Simulation summary

an intermediate of the gas-phase oxidative addition Rh(MeCp) + PH3 → RhH(MeCp)(PH2), triplet, with both the old and the new bonds / ωB97X-D3(BJ) / P-H distance (bond that the reaction breaks) 1.64 Å / P-H Mayer bond order (bond that the reaction breaks) 0.58 / Rh-P distance (bond that the reaction forms) 2.26 Å / Rh-P Mayer bond order (bond that the reaction forms) 0.80 / Rh-H distance (bond that the reaction forms) 1.69 Å / Rh-H Mayer bond order (bond that the reaction forms) 0.41